* K3Y3ZrSe8 (R-3m): r2SCAN+rVV10 EFG tensor eigenvalue Vzz for Zr 0.27 ×10²¹ V/m², ηQ(Zr) 0.00, magnitude of the Zr quadrupole coupling constant 1.16 MHz, highest NQR transition frequency for Zr 0.347 MHz
* MnZnSn4 (I4/mcm), 119Sn Mössbauer spectrum: r²SCAN chemical isomer shift of tin relative to SnO2 or CaSnO3 2.46 mm/s, quadrupole splitting (QS) at the Sn site -0.73 mm/s, EFG tensor eigenvalue Vzz for Sn 7.97 ×10²¹ V/m², ηQ(Sn) 0.83
* Bi3AlSb2O11 (Pc): r²SCAN electron effective mass m* 2.90 mₑ
* Li2Ti3O7 (P21/m): r²SCAN number of 3d electrons per titanium atom in filled states 2.0, occupied Ti 3d band center relative to the valence band maximum -2.79 eV, number of 2p electrons per oxygen atom in filled states 4.9, occupied O 2p band center relative to the valence band maximum -1.98 eV
* LaYScZn (P4mm): r²SCAN N(EF) 0.68 per eV per atom
* V2O4F (Cc): HSE calculated smallest direct gap 2.85 eV
* Cs2SeBr4Cl2 (I4/mmm): r2SCAN+rVV10 average volume per atom 33 Å³ per atom
* NbPd14Zn (P4/mmm): r²SCAN free-carrier plasma energy without interband screening 3.99 eV, minimum unscreened ħω_p over polarizations 3.57 eV, energy of the lowest-lying plasmon 8.29 eV, plasmonic quality factor −ε1/ε2 at 633 nm 0.58, absorptance averaged over the solar spectrum in the opaque limit 30 %, visible light transmittance of a 10 nm film 17 %